* Cu2O (space group #224), Cr_i: r2SCAN with HSE06 band edges (remark: a lower state may be missing; a further charge may be stable) lowest value of q among the stable charge states 0.00 e
* bare W(110), reaction HfI4 → HfI3* + I* at a full inhibitor layer of (dimethylamino)trimethylsilane (bound by SiMe3(NMe2) → SiC5H14N* + ½ H2; 2.0 per nm²), 1.48 nm² cell, gas at 10 Pa: transition-state theory on optB88-vdW//r2SCAN+rVV10 (remark: not checked against measurements; from a constrained structure, not a true saddle; the inhibitors move aside, over an unknown barrier; the rate leaves out the wait in a deeper state, so may be far too fast; the top may be a constrained point on the way into the layer; with estimated vibrations) lg(k/s⁻¹) for the reaction starting from the adsorbed state, 250 °C 11.6
* reactant complex of the gas-phase reaction HfCpCl3 + HOSiH2OSiH2OH → Hf(OSiH2OSiH2OH)Cl3 + CpH, singlet; second reactant: a molecular model of a pair of neighbouring silanols; surface modeled: silica: r2SCAN-D4//ωB97X-D3(BJ) (remark: not checked against measurements) enthalpy relative to the separated reactants at 298 K -81.9 kJ mol⁻¹
* hydroxylated monoclinic HfO2(-111) with terminal and bridging OH densities of 2.3 and 2.3 nm⁻² respectively, band of the Hf-O stretch of O bonded to two Hf (mixed with the skeletal bend at Hf bonded to two Cl and two O; one mode per cell) at the reacting site after the step O-H* + O-HfCl3* → (O)2HfCl2* + HCl (earlier: HfCl4 binds at O-H and loses Cl as HCl), 1.3 nm² cell: r2SCAN+rVV10 (remark: not checked against measurements; the product may have lower forms; less sure, as it couples to atoms that were held) per-cell infrared absorption intensity for light polarized normal to the surface 21 km/mol
* transition state of the gas-phase silylation Co(tmeda)Cl2 + Si2H6 → Co(tmeda)(SiH3)Cl + SiH3Cl, quartet path; tmeda: tetramethylethylenediamine: ωB97X-D3(BJ) Nα − Nβ on the first reactant fragment 2.80
* t-phase Hf0.5Zr0.5O2 (space group P42/nmc), clamped to the polar phase's (111) plane at -1% biaxial strain, in its own lowest orientation, one quasi-random Hf16Zr16O64 cell: r2SCAN+rVV10 (remark: not checked against measurements) pseudocubic lattice parameter, shortest axis 5.050 Å, intermediate-length cell edge in the pseudocubic setting 5.053 Å, longest pseudocubic lattice parameter 5.190 Å
* the reaction NH3* + Cl* → NH2* + HCl* on Rh(111) precovered with 4.0 Cl per nm², 1.01 nm² cell: harmonic transition-state theory on RPBE//rev-vdW-DF2 (remark: only an estimate, as no saddle converged) 200 °C forward rate constant per site at unit coverages, log10(k/s⁻¹) -3.1, 300 °C forward rate constant per site at unit coverages, log10(k/s⁻¹) -0.4, 400 °C forward rate constant per site at unit coverages, log10(k/s⁻¹) 1.6
* C at a subsurface interstitial site of Si-terminated C54-TiSi2(111), axes a < b < c, 1.5 C atoms/nm², most stable site up to 2.15 Å deep: BEEF-vdW on rescaled rev-vdW-DF2 geometries (remark: the same calculation in rev-vdW-DF2 missed its lab check on pure metals; the clean surface is partly reconstructed; a host atom moved far off its site) absorption energy (μ_C = E(CH4) − 2 E(H2), gas-phase references, exothermic negative) 2.54 eV
* clean Mo(110) surface, reaction Ru(tmm)(CO)3 → C7H5O3Ru* + H* (by C-H scission; Ru(tmm)(CO)3 = tricarbonyl(trimethylenemethane)ruthenium) at a full inhibitor layer of butanal (bound by butanal → C4H7O* + ½ H2; 5.9 per nm²), 1.54 nm² cell, gas at 10 Pa: transition-state theory on rev-vdW-DF2//r2SCAN+rVV10 (remark: not checked against measurements; a higher saddle may lie on the way; an unconfirmed saddle; the inhibitors move aside, over an unknown barrier; with estimated vibrations) Arrhenius activation energy referenced to the adsorbed state at 250 °C 3.20 eV, lg(k/s⁻¹) for the reaction starting from the adsorbed state, 250 °C -20.1, lg(k_rev/s⁻¹), T = 250 °C 4.9, log10 of the reaction probability at 250 °C -35.2
* zero-bias MIM junction of FE Hf0.5Zr0.5O2(001) (Pca2_1) with Mo(110) on both sides, 8 cation planes thick, ordered alloy, bcc Mo strained to fit the film, abrupt single-domain model, polarization counted from cubic fluorite, polarized from bottom to top, with one O vacancy between cation planes 6 and 7 from the bottom, on a site that is fourfold in the bulk, one per 79 Å², neutral cell, planes counted from the interface that the polarization points away from: r2SCAN+rVV10 (remark: not checked against measurements) cation–anion polar displacement along the film normal in cation plane 2 0.26 Å, cation–anion polar displacement along the film normal in cation plane 3 0.28 Å, cation–anion polar displacement along the film normal in cation plane 4 0.28 Å, cation–anion polar displacement along the film normal in cation plane 5 0.28 Å, cation–anion polar displacement along the film normal in cation plane 6 0.28 Å, cation–anion polar displacement along the film normal in cation plane 7 0.26 Å
* product complex of the gas-phase silylation RhCp(CO)2 + SiH4 → Rh(SiH3)(CO)2 + CpH, singlet: ωB97X-D3(BJ) length of the Rh–C bond that is cleaved in the reaction 2.13 Å, MBO(Rh–C) for the bond broken during the reaction 2.19, length of the H–Si bond that is cleaved in the reaction 2.72 Å, MBO(H–Si) for the bond broken during the reaction 0.00, Rh–Si distance (bond formed in the reaction) 2.38 Å, Rh-Si Mayer bond order (bond formed by the reaction) 0.81
* amorphous Si3N4 with 4.3×10¹⁴ cm⁻² NH2 and 4.3×10¹⁴ cm⁻² NH, bis(ethylcyclopentadienyl)ruthenium adsorbed on a full inhibitor layer of pivalic acid (bound by tBuCOOH + NH2* → C5H9O2* + NH3; 3.4 per nm²), 1.16 nm² cell: r2SCAN+rVV10 (remark: one patch of a glass that a learned potential made; the slab has a lower form) closest C···H contact, C of the molecule to H of an inhibitor 2.60 Å, z(Ru, precursor) − z(top heavy atom, undisturbed layer) 3.2 Å, q_Bader of the adsorbed molecule 0.00 e
* the aqueous cleavage of the Si-Si bond of Si(OSiH3)(SiH3)(OH)-SiH3 (a cluster model of silicon with oxygen) by water, 3 further explicit waters, in pure water, associative path: ωB97M-V/C-PCM//B3LYP-D4 (remark: this method missed its lab check) free energy of activation ΔG_act (25 °C, max. rise from reactants or any prior minimum) 97.6 kJ mol⁻¹, log10 of the pseudo-first-order Eyring rate constant per bond in s⁻¹ at 25 °C in pure water -4.3
* CH2NC bound to the (001) face of β-Mo2N terminated by both molybdenum and nitrogen: rev-vdW-DF2 (remark: this method missed its lab check; the program warned about an electronic state) formation energy referenced to gas-phase CH4, NH3 and H2 1.86 eV
* (101) surface of α-cristobalite SiO2 bearing 2.4 trimethylsiloxy and 2.4 OH groups per nm², etch step (*O)Si(CH3)3 + SF4(g) → (*O)SiF(CH3)2 + CH3(SF3)(g) (SF4 replacing CH3), 1.63 nm² cell: rev-vdW-DF2//r2SCAN+rVV10 (remark: not checked against measurements; a better way to the gas may need less) desorption energy (E_des) of the gas-phase product 0.51 eV
* a-Al2O3 (7.2 OH/nm²), reaction RuCpEt(CO)2 → Ru(C5H5)Et(CO)* + CO (RuCpEt(CO)2 = dicarbonyl(cyclopentadienyl)(ethyl)ruthenium), 1.11 nm² cell, gas at 10 Pa: transition-state theory on HSE06-D3(BJ)//r2SCAN+rVV10 (remark: r2SCAN+rVV10 missed its lab check on sticking probabilities; includes a surface proton's move; one patch of a glass that a learned potential made; the slab has a lower form; with estimated vibrations) log10 of the site-normalised net rate (s⁻¹) at 150 °C, parallel reactions not considered -15.7, log10 of the site-normalised net rate (s⁻¹) at 250 °C, parallel reactions not considered -13.0, log10 of the site-normalised net rate (s⁻¹) at 350 °C, parallel reactions not considered -11.2, log10 of the site-normalised net rate (s⁻¹) at 450 °C, parallel reactions not considered -9.9
* the gas-phase dissociative electron attachment e⁻ + GeMe2(NH2) → GeMe(NH2) + CH3⁻: ωB97M-V//ωB97X-D3(BJ) (remark: not checked against measurements) thermochemical threshold at 0 K 1.38 eV
* gas-phase reaction BiH2(OEt) → BiH2(OH) + C2H4: transition-state theory on PBE0-D3(BJ) (remark: not checked against measurements) log10 of the high-pressure-limit rate constant in s⁻¹ at 200 °C -12.5, log10 of the high-pressure-limit rate constant in s⁻¹ at 300 °C -7.9, log10 of the high-pressure-limit rate constant in s⁻¹ at 400 °C -4.7
* dissociation of adsorbed HCN into CH* and N* on Al-terminated RuAl(100): harmonic transition-state theory on RPBE//rev-vdW-DF2 200 °C forward rate constant, log10(k/s⁻¹) -4.0, 300 °C forward rate constant, log10(k/s⁻¹) -0.9, 400 °C forward rate constant, log10(k/s⁻¹) 1.3, log10 kb (s⁻¹ per site, unit coverages) at 300 °C -0.5, log10 of the reaction probability per incident gas molecule at 300 °C -11.6
* LiAg2Al (space group #225), r2SCAN structure: r²SCAN mean Fermi velocity vF 13.1 ×10⁵ m/s
* clean Ru(0001) surface, reaction [C4H6O]H* + RuO4 → [C4H6O]ORuO2(OH)* at a full inhibitor layer of butanal (bound by butanal → C4H7O* + ½ H2; 3.8 per nm²), 1.57 nm² cell, gas at 10 Pa: transition-state theory on r2SCAN+rVV10 (remark: not checked against measurements; its electronic state is in doubt; the adsorbed precursor is ionized, so this holds only at about one per cell; with estimated vibrations) log10 of the site-normalised net rate (s⁻¹) at 150 °C, parallel reactions not considered 4.3, log10 of the site-normalised net rate (s⁻¹) at 250 °C, parallel reactions not considered 4.2, log10 of the site-normalised net rate (s⁻¹) at 350 °C, parallel reactions not considered 4.0
* InGaZnO4 (amorphous), O atom (of a hydroxyl; neighbours Ga at 2.00 Å (which has 5 O), In at 2.28 Å (5 O); H at 0.982 Å; 0.98 Å from the defect) at interstitial H (charge +1; as a hydroxyl; nearest metals Ga at 2.4 Å, In at 2.6 Å, Ga at 2.8 Å, Ga at 2.9 Å and Zn at 3.0 Å): LAK on r2SCAN geometries (remark: such values missed their lab check; a learned potential made the glass; includes a lasting rearrangement of the glass) ¹⁷O quadrupole coupling C_Q (eQV_zz/h) 6.50 MHz, quadrupole asymmetry parameter η 0.84
* 4H-SiC, Al_Si-C_Si complex, 4H polytype, charge -1, C1 symmetry, local vibrational mode: the 3rd highest of 3, mostly of atoms other than the defect's C, in a phonon gap: r²SCAN squared amplitude of the mode's normalized mass-weighted eigenvector on one C atom 1.71 Å from the defect's C 0.50, squared amplitude of the mode's normalized mass-weighted eigenvector on one C atom 1.69 Å from the defect's C 0.12, fraction of the mode's kinetic energy localized on the defect's C atom 0.09
* Cu (space group #225), B_i migration, path: the lowest for long-range travel: r²SCAN activation barrier for hopping 0.94 eV
* thiophene adsorbed on hydroxylated anatase TiO2(001), with 4.7 terminal OH per nm², coverage 0.78 per nm², intact: rev-vdW-DF2//r2SCAN+rVV10 (remark: not checked against measurements; the real surface's reconstruction is left out) adsorbate binding energy Eb (more negative = stronger binding) -0.48 eV
* gaseous PtI2⁻, doublet, anion of: platinum diiodide: ωB97X-D3(BJ) central atom–ligand distance d(Pt–I) 2.535 Å, ∠I–Pt–I 179 deg
* aqueous [TeO(HO2)3(OH)2]⁻, octahedral, singlet, ligand bound by 3 O, protonated at O ×3; ligand, in any protonation state: peroxide: B3LYP-D4/C-PCM with 12 explicit outer waters dav(Te–O_ligand) 2.078 Å, average Te–O distance to the oxo ligands 1.879 Å, average Te–O(hydroxide) bond length 1.971 Å, number of hydrogen bonds accepted from the solute by outer-shell water molecules 4, number of hydrogen bonds accepted from outer-sphere water molecules 7
* Cl-covered Si(001)-2×1, strained by −3.0% in its plane, reaction H2(g) + Cl* → H* + HCl(g) (exchange with a surface group; the two bonds swap partners) at a surface Si atom, 2.22 nm² cell: RPBE//r2SCAN+rVV10 (remark: not checked against measurements) surface reaction barrier from the adsorbed reactant, E_act 2.18 eV, TS energy vs. separated reactants 2.18 eV, barrier for the back reaction of the adsorbed products 1.73 eV
* the aqueous oxidation of the Si-Si bond of Si(OSiH3)(SiH3)(OH)-SiH3 (a cluster model of silicon with oxygen) by HO2⁻, 3 further explicit waters, etchant at 1 mol/L, multistep oxidation: ωB97M-V/SMD//B3LYP-D4 (remark: this method missed its lab check; the change with temperature is unreliable) free energy of activation ΔG_act (80 °C, max. rise from reactants or any prior minimum) 30.7 kJ mol⁻¹, log10 k (Eyring, per bond, k in s⁻¹, 80 °C, 1 M etchant) 8.3
* CH2F + O⁻ channel of DEA to gaseous CH2FO, parent molecule: fluoromethoxy radical: r2SCAN-D4//ωB97X-D3(BJ) (remark: not checked against measurements) thermochemical threshold at 0 K 2.98 eV
* gas-phase reaction SnF3Cl → SnF3 + Cl: PBE0-D3(BJ) bond dissociation enthalpy (BDE) at 298 K 343.7 kJ mol⁻¹, ΔS of reaction at T = 298 K and p = 1 bar 135 J/(mol K)
* 77-degree asymmetric boundary joining the (1 0 0) and (3 -2 6) faces of two MnP-type NiSi grains: LAK + Landauer transport (remark: the same calculation in r2SCAN missed its lab check on pure metals' clean boundaries; a form of nearly equal energy has another resistance; may not be converged) resistance-area product 2.41 fΩ m², R̄ (incident from (1 0 0) grain) 61.0 %, R̄ (incident from (3 -2 6) grain) 57.0 %, area-normalized Landauer conductance 0.2452 ×10¹⁵ S/m²